DFT results

Task: estimate the HSE06 on r2SCAN+rVV10 geometries result for layered h-GaN (constrained to planar sheets) (epitaxial constraint: wurtzite-phase (0001), biaxial strain -3%) (remark: this method missed its lab check).
Answer: calculated band-gap energy 2.85 eV

Task: estimate the hybrid DFT (HSE06) result for chromium incorporated on the gallium sublattice in indium gallium zinc oxide (InGaZnO₄) (#10) (Ga and Zn ordered in rows, charge 0, spin 3/2, about Cs symmetry, nucleus: In with 6 O at 2.15 to 2.21 Å, 3.63 Å from the atom with the most spin, mean of 2 alike) (remark: the isotropic part lacks core polarization).
Answer: smallest-magnitude principal value of the ¹¹⁵In hyperfine tensor 14.0 MHz, ¹¹⁵In A-tensor principal component (middle in magnitude) 14.1 MHz and principal ¹¹⁵In hyperfine coupling constant of largest magnitude 16.5 MHz